PBEsol, with HSE06's band energies gives zinc cyanamide (I-42d) (remark: not converged) an electron transport relaxation time τ_e of 14 fs and a weighted electron mobility μ(m*_DOS/m_e)^(3/2) of 22 cm2/V·s.
DFT-r2SCAN predicts that the (20-21) surface of NaPt3Ga2 (P6/mmm) has a γ_surf of 1.2 J m-2.
r2SCAN+rVV10 predicts that NdScBr3 (C2/m) (remark: 4f moments left out) has a total magnetic moment per atom of 0.0 Bohr magnetons per atom.
r2SCAN+rVV10, for the best-conducting or the mean polarisation predicts that In5Bi3 (I4/mcm) has an energy of the lowest-lying plasmon mode for the most conducting or the mean polarization of 12.81 eV.
r2SCAN+rVV10 gives Ta11W5 (Pm) a total magnetic moment per atom of 0.0 Bohr magnetons per atom.
DFT-r2SCAN predicts that aluminum vanadate (P-1) has an energy released on reaction with ice of 0.10 eV per molecule and a first-step mass uptake from ice of 12.7 %.
r2SCAN+U predicts that Li4Fe(P3O9)2·4H2O (P-1) has an E_form of -2.0 eV/atom.
AMSET without the carriers' screening of phonons (r2SCAN's bands fitted to HSE06's, with spin-orbit coupling) predicts that Ag2HgGeSe2S2 (C2) has a fraction of electron scattering due to polar phonons in the pure crystal at 600 K of 95 %, an AMSET peak σS² along the most favourable axis divided by σS² along the least favourable axis at equal n-type doping and 600 K of 1.2, an AMSET-calculated best-axis power factor (PF) at 600 K, maximized over electron concentration of 4.0 μW/(cm K²), an electrical conductivity σ calculated with AMSET for 10¹⁹ cm⁻³ electron doping at 600 K of 169 S/cm and an electron mobility at n = 10¹⁹ cm⁻³ and 600 K (AMSET) of 106 cm2/V·s.
r2SCAN+rVV10 gives the (301) surface of Ta4Nb4Ru (I4/mmm) a γ_surf of 2.8 J m-2.
DFT-r2SCAN gives Ba3Y4O9 (R3) an E_form of -3.5 eV/atom.
r2SCAN+rVV10 gives NaY(SeO3)2 (Pna21) a bulk modulus K of 40 GPa.
strained cells' stresses (r2SCAN+U+rVV10) predicts that PbCuAsO4 (P2/c) (temperature: 600, bands: hse06, carriers: electrons, doping: 19) has a longitudinal elastic constant supplied to AMSET of 74 GPa.
DFT-r2SCAN gives Pb2PtO6 (P4_2/mnm) a calculated density of 10.02 g/cm3, an E_hull (compound itself excluded from the hull) of 38 meV atom⁻¹, a crystal binding energy relative to isolated atoms of 4.00 eV/atom and a density of states at the Fermi level of 0.04 per eV per atom.
DFT-HSE06 gives chalcopyrite copper aluminum diselenide a total magnetic moment per atom of 0.0 Bohr magnetons per atom.
a fit to the RPA's screening (on r2SCAN's bands) gives Sr2AlO3F (P4/nmm) a screening parameter of 1.44 Å⁻¹.
DFT-PBEsol gives the (015) surface of WPd2 (Immm) a γ_surf of 2.7 J m-2.